triclinic C17H20O2 [P-1] was studied in hybrid DFT (HSE06), where its calculated band gap equals 3.8 eV. ScMo2 [Fd-3m] was studied in DFT (r2SCAN), where its calculated band gap equals 0.0 eV. Within hybrid DFT (HSE06), monoclinic Pu3Ba4LiO12 [C2/m] is found to have a calculated band gap of 2.6 eV. monoclinic NaN4H12B [Cc] was studied in hybrid DFT (HSE06), where its calculated band gap equals 6.8 eV.